| crystal | symmetry | theory | remark | formation energy [eV/atom] | experiment |
|---|---|---|---|---|---|
| Mg3Hf4Zr2 | P-1, #2 | HSE | - | 0.03 | - |
| ZrNbCGe | P-3m1, #164 | LDA | - | -0.75 | - |
| BaZrN2 | I-42d, #122 | optB86b-vdW | - | -1.43 | - |
| In2B3P5 | Imm2 | LDA | doubtful: it includes the strain energy of another functional's geometry | -0.08 | - |
| Ga3AlP2Sb2 | P3m1 | HSE | - | -0.30 | - |
| Sr3ZnN2O | P4/mmm | GGA-PBEsol | - | -1.28 | - |
| Be2SbN3 | Cmc2_1, #36 | LDA | - | -0.67 | - |
| Cd3Sn3S2Se4 | P-3m1 | PET-OMAD-S (machine-learned potential) | - | -0.46 | - |
| GaAsO4 | I4_1/amd, #141 | vdW-DF-cx | - | -1.37 | GaAsO4 (P3121): formation enthalpy -1.739 eV/atom (298 K) |
| Y2Ir2In | Immm, #71 | mBEEF | - | -0.82 | - |
| LiCuGa2SeS3 | Cm, #8 | GGA-PBEsol | - | -0.78 | - |
| V3CrB2 | Fmm2, #42 | PET-OMat-S (machine-learned potential) | - | -0.50 | - |